Crystal & Symmetry & Method & Static refractive index n(0) & Optical permittivity ε_opt & Refractive index at 589 nm & Long-wavelength Δn & Birefringence (λ = 589 nm) & νd \\
\hline
monoclinic C₁₀H₈O₆Zn & C2/c & r2SCAN+rVV10 shifted to the HSE06 gap & 1.75 & 3.06 & 1.81 & 0.266 & 0.294 & 13 \\